{"compound": "AsGa", "space_group": "F-43m", "system": "interstitial O at the core of the 30° Shockley partial dislocation with As core atoms, Burgers vector 1/6⟨112⟩, line along ⟨110⟩, glide plane (111), core structure: glide set, with its core atoms paired along the line, one defect per 16.0 Å of line", "method": "r2SCAN", "shortest bond length of O at the dislocation core in the 0 charge state [Å]": 1.76, "net atomic charge of O at the dislocation core from Löwdin population analysis, charge state 0 [e]": -0.72, "separation between the most favourable binding site and the centre of the dislocation core in charge state 0 [Å]": 2.3, "excess Voronoi cell volume in the defect-free core at its preferred segregation site (charge state 0) [%]": 5.3}